DFT results

formula  case  method  remark  result
interstitial H in amorphous In-Ga-Zn oxide (In:Ga:Zn = 1:2:1)  charge -1, as a hydroxyl whose O is bonded to In at 2.20 Å, In at 2.20 Å, Ga at 2.29 Å, with the next O 1.67 Å from H  DFT-r2SCAN  a learned potential made the glass; this method's wavenumbers just missed their lab check  harmonic wavenumber of the O–H stretching mode 3132 cm-1; O-H bond length 0.994 Å; Bader net charge on hydrogen 0.62 e
amorphous InGaZnO4 with 6.9 × 10¹⁴ OH groups/cm²  reaction O-InMe(dmp)* + H2O → O-In(OH)(dmp)* + CH4 (co-reactant's ligand exchange; following O-H* + InMe2(dmp) → O-InMe(dmp)* + CH4; the grafted In is bonded to two O of the surface; dmp = 3-dimethylaminopropyl), slab area 1.16 nm² per cell  transition-state theory on rev-vdW-DF2//r2SCAN+rVV10  r2SCAN+rVV10 missed its lab check on barriers; one patch of a glass that a learned potential made; the barrier may be largely the molecule's release from another site  decadic logarithm of the rate of passage over the barrier (s⁻¹ per empty site) starting from gas at 1 Torr and 100 °C -5.9; decadic logarithm of the rate of passage over the barrier (s⁻¹ per empty site) starting from gas at 1 Torr and 200 °C -4.2; decadic logarithm of the rate of passage over the barrier (s⁻¹ per empty site) starting from gas at 1 Torr and 300 °C -3.0; decadic logarithm of the rate of passage over the barrier (s⁻¹ per empty site) starting from gas at 1 Torr and 400 °C -2.2; base-10 logarithm of the forward reaction rate constant (s⁻¹) from the adsorbed complex at 100 °C -4.0; base-10 logarithm of the forward reaction rate constant (s⁻¹) from the adsorbed complex at 200 °C -0.2